Calculated properties

monoclinic AlB2N3 [Cm], under an applied pressure of 5 GPa by HSE06+BSE -> binding energy of the lowest zero-momentum exciton 0.362 eV, optical gap (lowest bright exciton) 4.222 eV, index of refraction at 589 nm (excitons included) 2.306